{"formula": "Co2CuAgAl4", "sg": "C222", "xc": "r²SCAN+rVV10", "density of states N(E) averaged over approximately EF ± 0.4 eV [states/eV per atom]": 0.154, "mixing enthalpy with respect to Cmme CoCuAl2 and Cmme CoAgAl2 [meV atom⁻¹]": 11.85}
{"formula": "triclinic SbN2Te2", "sg": "P-1, No. 2", "xc": "r²SCAN+D3(BJ)", "density of states N(E) averaged over approximately EF ± 0.4 eV [states/eV per atom]": 0.359}
{"formula": "tetragonal Pd3Pt12Ru", "sg": "P4/mmm, No. 123", "case": "gallium on the platinum site (site 3 of 5), on 1 of 24 sublattice sites", "xc": "DFT-r2SCAN", "density of states N(E) averaged over approximately EF ± 0.4 eV [states/eV per atom]": 1.313}
{"formula": "trigonal In5Ag9", "sg": "P3m1, No. 156", "xc": "r²SCAN+SOC", "remark": "doubtful", "density of states N(E) averaged over approximately EF ± 0.4 eV [states/eV per atom]": 0.303}
{"formula": "rhombohedral WTaTi3C5", "sg": "R3m, No. 160", "case": "neutral antisite tantalum on the titanium sublattice (site 3 of 3), 40-atom supercell", "xc": "DFT-HSE06", "density of states N(E) averaged over approximately EF ± 0.4 eV [states/eV per atom]": 0.202}
{"formula": "tetragonal Ni8MoV", "sg": "P4/m, No. 83", "xc": "HISS", "density of states N(E) averaged over approximately EF ± 0.4 eV [states/eV per atom]": 0.521, "isotropic shear modulus μ (Hill approximation) [GPa]": 90.47, "VRH Young's modulus [GPa]": 242.1, "maximum phonon frequency at Γ (simulation cell) [cm^-1]": 280.1, "mixing enthalpy with respect to I4/m MoNi4 and I4/m VNi4 [meV atom⁻¹]": -0.476, "Voigt-Reuss-Hill Poisson ratio ν_VRH": 0.338}
{"formula": "MoSi2-type PdTi2", "sg": "I4/mmm, No. 139", "case": "arsenic on the titanium site, on 1 of 18 sublattice sites", "xc": "r²SCAN+SOC", "density of states N(E) averaged over approximately EF ± 0.4 eV [states/eV per atom]": 0.745}
{"formula": "trigonal TiHf3Se4Te4", "sg": "P3m1, No. 156", "case": "tantalum on the hafnium site (next to 3 Se and 3 Te), on 1 of 9 sublattice sites", "xc": "rev-vdW-DF2", "density of states N(E) averaged over approximately EF ± 0.4 eV [states/eV per atom]": 0.390}
{"formula": "tetragonal CrMoV2", "sg": "P4/mmm, No. 123", "case": "neutral vanadium vacancy, 32-atom supercell", "xc": "DFT-r2SCAN", "density of states N(E) averaged over approximately EF ± 0.4 eV [states/eV per atom]": 0.898}
{"formula": "monoclinic Ag6YMg5", "sg": "P2/m, No. 10", "xc": "DFT-HSE06", "density of states N(E) averaged over approximately EF ± 0.4 eV [states/eV per atom]": 0.296}
{"formula": "trigonal HgPdLa", "sg": "P31m, No. 157", "case": "zinc on the palladium site (next to 6 Hg and 3 La), on 1 of 9 sublattice sites", "xc": "DFT-PBEsol", "density of states N(E) averaged over approximately EF ± 0.4 eV [states/eV per atom]": 0.664}
{"formula": "NbMo2Se2Te4", "sg": "P3m1", "case": "neutral Te vacancy (site 3 of 4), 36-atom cell", "xc": "DFT-HSE06", "remark": "doubtful: the cells may differ in a second way, such as a distortion that only some of them made, so their differences needn't come from the stated change", "density of states N(E) averaged over approximately EF ± 0.4 eV [states/eV per atom]": 0.302}
{"formula": "CrRh2Sn", "sg": "P4/mmm", "xc": "N12", "density of states N(E) averaged over approximately EF ± 0.4 eV [states/eV per atom]": 0.781, "spin polarization around the Fermi energy [%]": 52.64, "highest spin moment of any atom [Bohr magnetons]": 3.003}
{"formula": "trigonal NiWP", "sg": "P31m, No. 157", "case": "arsenic on the phosphorus site (3-fold site), on 1 of 9 sublattice sites", "xc": "TM", "density of states N(E) averaged over approximately EF ± 0.4 eV [states/eV per atom]": 0.591}
{"formula": "ScIr3B2", "sg": "P6/mmm", "case": "Mg substituting for Sc, 25% Mg", "xc": "DFT-HSE06", "remark": "doubtful: the cells may differ in a second way, such as a distortion that only some of them made, so their differences needn't come from the stated change", "density of states N(E) averaged over approximately EF ± 0.4 eV [states/eV per atom]": 0.111}
{"formula": "orthorhombic InBPAs", "sg": "Pmm2, No. 25", "case": "neutral boron vacancy, 32-atom supercell", "xc": "DFT-r2SCAN", "density of states N(E) averaged over approximately EF ± 0.4 eV [states/eV per atom]": 0.243}
{"formula": "tetragonal V2Sc2Ge2N", "sg": "I4/mmm, No. 139", "case": "neutral germanium vacancy, 35-atom supercell", "xc": "DFT-HSE06", "density of states N(E) averaged over approximately EF ± 0.4 eV [states/eV per atom]": 0.446}
{"formula": "trigonal InZnSc", "sg": "P31m, No. 157", "case": "silver on the zinc site (next to 3 In and 6 Sc), on 1 of 9 sublattice sites", "xc": "HSE12", "density of states N(E) averaged over approximately EF ± 0.4 eV [states/eV per atom]": 0.457}
{"formula": "trigonal VTa5C3", "sg": "P3m1, No. 156", "case": "neutral tantalum vacancy (site 3 of 5), 36-atom supercell", "xc": "DFT-r2SCAN", "density of states N(E) averaged over approximately EF ± 0.4 eV [states/eV per atom]": 0.404}
{"formula": "rhombohedral ordered Si0.5Ge0.25Sn0.25", "sg": "R-3m, No. 166", "case": "antimony on the silicon site (next to 3 Ge and 1 Sn), on 1 of 16 sublattice sites", "xc": "r²SCAN+rVV10", "density of states N(E) averaged over approximately EF ± 0.4 eV [states/eV per atom]": 0.160}
{"formula": "orthorhombic AlIn5", "sg": "Cmmm, No. 65", "xc": "DFT-PBEsol", "remark": "doubtful", "density of states N(E) averaged over approximately EF ± 0.4 eV [states/eV per atom]": 0.471}
{"formula": "Y3RhGe3", "sg": "P-1", "case": "neutral Ge-on-Rh antisite, 28-atom cell", "xc": "HSE03", "density of states N(E) averaged over approximately EF ± 0.4 eV [states/eV per atom]": 0.451}
{"formula": "orthorhombic Sn3Pd4LaBa2", "sg": "C222, No. 21", "case": "calcium on the barium site, on 1 of 6 sublattice sites", "xc": "optPBE-vdW", "density of states N(E) averaged over approximately EF ± 0.4 eV [states/eV per atom]": 0.606}
{"formula": "Co3AgPd2Sb6", "sg": "R-3", "xc": "GAM", "density of states N(E) averaged over approximately EF ± 0.4 eV [states/eV per atom]": 0.675, "mixing enthalpy with respect to P-3m1 CoPdSb2 and P-3m1 CoAgSb2 [meV atom⁻¹]": 12.71}
{"formula": "Ta3Nb13", "sg": "Amm2", "case": "Sc substituting for Ta (next to 6 Nb and 2 Ta), 1 in 6", "xc": "DFT-PBEsol", "density of states N(E) averaged over approximately EF ± 0.4 eV [states/eV per atom]": 1.402}
{"formula": "tetragonal Ni2LiP2", "sg": "I4/mmm, No. 139", "xc": "DFT-r2SCAN", "density of states N(E) averaged over approximately EF ± 0.4 eV [states/eV per atom]": 0.492}
{"formula": "monoclinic InBiSb2Ga2Te9", "sg": "Cm, No. 8", "xc": "DFT (LDA)", "remark": "doubtful: the average over energy may be far from the value at the Fermi level itself, and can even change the other way", "density of states N(E) averaged over approximately EF ± 0.4 eV [states/eV per atom]": 0.375}
{"formula": "WAs", "sg": "Pnma", "xc": "DFT-PBEsol", "density of states N(E) averaged over approximately EF ± 0.4 eV [states/eV per atom]": 0.526}
{"formula": "trigonal NbTa2Hf3C6", "sg": "P3m1, No. 156", "case": "titanium on the hafnium site (site 2 of 3), on 1 of 9 sublattice sites", "xc": "OFR2", "density of states N(E) averaged over approximately EF ± 0.4 eV [states/eV per atom]": 0.255}
{"formula": "Ba3AlO5", "sg": "I4/mcm", "xc": "vdW-DF-cx", "density of states N(E) averaged over approximately EF ± 0.4 eV [states/eV per atom]": 0.837}
{"formula": "LaPtAs", "sg": "P63/mmc", "case": "Ag substituting for Pt, 1 in 8", "xc": "AM05", "density of states N(E) averaged over approximately EF ± 0.4 eV [states/eV per atom]": 0.490}
{"formula": "rhombohedral CoZn11Hf12N4", "sg": "R3m, No. 160", "xc": "DFT (LDA)", "remark": "doubtful: the average over energy may be far from the value at the Fermi level itself, and can even change the other way", "density of states N(E) averaged over approximately EF ± 0.4 eV [states/eV per atom]": 0.588}